Calculated properties

Compound	Space group	Method	Theoretical VBM–CBM gap [eV]
triclinic zirconium niobium iodide (Zr2NbI6)	P-1	hybrid DFT (HSE06)	0.66
monoclinic NpB2O6	C2	hybrid DFT (HSE06)	3.65
Na7Lu7Cd2O16	P222	hybrid DFT (HSE06)	4.33
orthorhombic cesium zinc sulfide (Cs2Zn3S4)	Ibam	hybrid DFT (HSE06)	4.09